Simulation summary

r2SCAN gives K2SnGeBr6 [Pm] a mean first-shell distance at the Br site of 2.590 Å.